Formula  Symmetry  System  Functional  Remark  ω<sub>max</sub>(Γ) [cm^-1]
Li<sub>5</sub>Cu  P4/mmm  -  DFT (r2SCAN)  without LO-TO splitting  342
MgNbCo2  P4/mmm  -  HSEsol  without LO-TO splitting  280
SrGeF  R-3m  -  DFT (PBEsol)  without LO-TO splitting  272
Ca<sub>3</sub>W<sub>2</sub>As<sub>6</sub>  I4/mmm  -  hybrid DFT (HSE06)  without LO-TO splitting  329
In<sub>5</sub>NP<sub>3</sub>As  Imm2  -  DFT (r2SCAN)  without LO-TO splitting  400
CsCaP  P4/nmm  (001) biaxial strain, ε = +0.5%  r2SCAN+D4  without LO-TO splitting  244
InGa<sub>3</sub>P<sub>4</sub>  R3m  -  PET-OMat-S (machine-learned potential)  without LO-TO splitting  367
Sc2CF2 MXene  P-3m1  on the lattice of In2CF2  DFT (PBEsol)  without LO-TO splitting  529